Computed values

crystal  system  theory  remark  result
amorphous InGaZnO4 with a surface OH density of 6.9 nm⁻²  band of the bend of OH bonded to Al, Ga and In (the lower in wavenumber of 2 such; one mode per cell) at the reacting site after the step O-H* + O-AlMe2* → (O)2AlMe* + CH4 (earlier: AlMe3 monomer binds at O-H and loses Me as CH4), 1.2 nm² surface cell  PBEsol  not checked against measurements; one small patch, and a learned potential made the glass; another conformer than in r2SCAN+rVV10; the product may have lower forms; rough, from few k-points  infrared intensity (per cell, summed over both in-plane directions) 100 km/mol
polar tetragonal (P4mm) KNbO3(001) slab between the (001) faces of two short-circuited rhodium electrodes  16 cation planes thick, ending in NbO2 below and KO above, fcc Rh strained to fit the film, abrupt single-domain model, polarized toward the top interface  r²SCAN+rVV10  not checked against measurements; sensitive to the k-mesh; a band edge is near the Fermi level in r2SCAN+rVV10, so carriers may spill into the film  out-of-plane electric field in the film (negative if it opposes the polarization) -0.4 MV/cm